| Compound | Symmetry | Method | ΔE_mix vs. Cmcm HfB and Cmcm ZrB [meV atom⁻¹] |
|---|---|---|---|
| B2HfZr | Amm2 | RPA@r2SCAN | 2.803 |